First-principles data

Crystal  Space group  Case  Theory  Remark  Result
Sn₃La₆O₂  I4/mmm  -  WC  -  density of states within about 0.4 eV of the Fermi level 0.583 states/eV per atom
gallium(II) sulfide  R3̄m  Al on the S site, 1/26 substitution  TM  doubtful: it includes the strain energy of another functional's geometry  substitution energy 4.46 eV